Computed values

compound, space group, method, V/N [Å^3/atom]
Sc₃Ag₄Sn₄, No. 71, r2SCAN meta-GGA, 21.7
Sr2In2Al, C2/m, r2SCAN meta-GGA, 30.9
C17H13F4NOS, P-1, r2SCAN+rVV10, 9.6
Nb₃Pt₄Ga₂, No. 12, r2SCAN meta-GGA, 15.7
LaCuAl₂Si, No. 107, r2SCAN meta-GGA, 18.6
CsRb₄NaBi₂, No. 187, r2SCAN+rVV10, 48.3
VNi₆Cu, No. 187, r2SCAN meta-GGA, 10.8
FeMoTe₂, No. 156, r2SCAN+rVV10, 23.2
CsTlCO₃, No. 12, r2SCAN meta-GGA, 21.6
Sc₆Mn₅Al₇, No. 193, r2SCAN meta-GGA, 17.6
WFe₃, No. 123, r2SCAN meta-GGA, 12.6
Hf₄Ru₃Rh, No. 47, r2SCAN meta-GGA, 16.9